Task: estimate the RPBE//rev-vdW-DF2 result for the reaction Ir(CH3C(O)CC(CH3)O)(acac)2* → Ir(acac)2* + CH3C(O)CC(CH3)O* on Ir(111) (acac: acetylacetonate) (remark: this method puts whole depositions too far uphill).
Answer: energy of reaction with all species adsorbed separately -1.00 eV

Task: estimate the hybrid DFT (HSE06) result for a near-interface V_O at the 4H-SiC(0001)/Al₂O₃ interface (amorphous Al₂O₃ on 4H-SiC(0001) (Si face), interface no. 1, 5.4 Å from the interface into the Al₂O₃, site with 3 Al nearest neighbours) (remark: one site in one model; a metastable level; includes a wider rearrangement of the stack; a lower structure may be missing; this method missed its lab check).
Answer: thermodynamic transition level ε(+2/+1) relative to the 4H-SiC valence band maximum 1.01 eV, depth of the +2/+1 charge transition level below the conduction band edge of 4H-SiC 2.12 eV, +2/+1 CTL referenced to the VBM of amorphous Al₂O₃ 3.12 eV and thermodynamic transition level (+2/+1), energy below the conduction band minimum of amorphous Al₂O₃ 2.32 eV

Q: What does B3LYP-D4/C-PCM give for the first intermediate in the aqueous cleavage of the Si-N bond of Si(NH2)3-NHSi(OH)3 (a cluster model of silicon nitride) by water (3 further explicit waters, in pure water, associative path; at this point: adduct)?
A: The Si-N bond distance (bond to the leaving group) is 1.754 angstrom, the Si–O distance to the incoming group is 1.758 angstrom and the angle subtended at the central atom by the added group and the leaving group is 93 °.

Task: estimate the RPBE result for the jump of one solute Nb atom into a neighboring Al vacancy in Al (Fm-3m) (2.83 Å jump with fractional vector 0, 0.5, 0.5) (remark: not checked against measurements).
Answer: migration energy E_m 1.54 eV

Q: What does scalar-relativistic CCSD(T) give for a single gas-phase pair of neutral Mg and Rb atoms (energy: CM frame, scattering: classical, potential: repulsive part, state: lowest found) (remark: not checked against measurements)?
A: The σ_m at 100 eV is 3.74 Å², the σ_m at 300 eV is 2.00 Å², the σ_m at 1000 eV is 0.973 Å² and the σ_m at 3000 eV is 0.442 Å².

Task: estimate the ωB97M-V with measured sublimation enthalpies and rev-vdW-DF2's formation energy of the solid result for the reaction TaCp(CO)4(g) + 3 AlH3(N(CH3)3)(g) → Al3Ta(s) + CpH(g) + 3 N(CH3)3(g) + 4 CO(g) + 4 H2(g) (remark: this method missed its lab check).
Answer: ΔH_r at 298 K 1.31 eV

Q: What does CCSD(T)//ωB97X-D3(BJ) give for the gas-phase ion-pair formation e⁻ + HfCpF → HfCp⁺ + F⁻ + e⁻ (remark: not checked against measurements; a ground state's spin is unsure)?
A: The thermochemical threshold at 0 K is 9.61 eV.

Q: What does DFT (r2SCAN) give for a Ga atom (bonded to 4 O; 3.42 Å from the defect) at interstitial H (charge +1; as a hydroxyl; nearest metals In at 2.4 Å, Ga at 2.5 Å, In at 2.6 Å, Ga at 3.0 Å and Ga at 3.4 Å) in a-InGaO (In:Ga = 1:5) (remark: not checked against measurements; a learned potential made the glass; without the cell's charged background, about 0.2 eV higher per unit of positive charge; with the core hole its sign may differ)?
A: The Ga 1s BE shift (initial state only) vs. mean Ga BE of the defect-free film is -0.17 eV and the Ga 1s BE shift (initial state only, same atom, defective minus pristine) is 0.03 eV.

Task: estimate the scalar-relativistic r2SCAN result for an isolated pair of neutral Y and In atoms (lowest electronic state found, spin-unrestricted).
Answer: mean-square total spin ⟨S²⟩ at a distance of 0.7 Å 6.01, mean-square total spin ⟨S²⟩ at a distance of 0.8 Å 2.01, mean-square total spin ⟨S²⟩ at a distance of 0.9 Å 2.01, mean-square total spin ⟨S²⟩ at a distance of 1 Å 2.01, mean-square total spin ⟨S²⟩ at a distance of 1.1 Å 2.01 and mean-square total spin ⟨S²⟩ at a distance of 1.2 Å 2.01

Q: What does r2SCAN+rVV10 give for the ligand transfer O* + SOCl2 → O-SOCl* + Cl*, which hands Cl to a top Ga atom (originally bonded to 3 O) on clean (010) facet of β-Ga₂O₃ (1.37 nm² surface cell) (remark: the surface is metastable, as it has a lower form)?
A: The QTAIM charge of the reacting Ga atom in the transition state is 1.85 e, the QTAIM charge of the reacting O atom in the transition state is -1.15 e, the QTAIM charge of the reacting S atom in the transition state is 1.79 e and the QTAIM charge of the reacting Cl atom in the transition state is -0.39 e.

Task: estimate the ωB97X-D3(BJ) result for gaseous SiH(NHtBu)2 (name: bis(tert-butylamido)hydridosilicon).
Answer: center–ligand internuclear distance R(Si–H) 1.501 angstrom, center–ligand internuclear distance R(Si–N) 1.727 angstrom, minimum bond angle θ(H–Si–N) 108 °, maximum H–Si–N valence angle 113 ° and ∠N–Si–N 107 °

Q: What does harmonic transition-state theory on RPBE//rev-vdW-DF2 give for RhHCl₂(ads) → RhCl₂(ads) + H(ads) on RhAl(110) with mixed Al/Rh termination?
A: The log₁₀ of the forward rate constant k_f (s⁻¹) at 200 °C is 11.0, the log₁₀ of the forward rate constant k_f (s⁻¹) at 300 °C is 11.4, the log₁₀ of the forward rate constant k_f (s⁻¹) at 400 °C is 11.7 and the lg(k_rev/s⁻¹) at 300 °C, site-normalised, unit coverages is 8.2.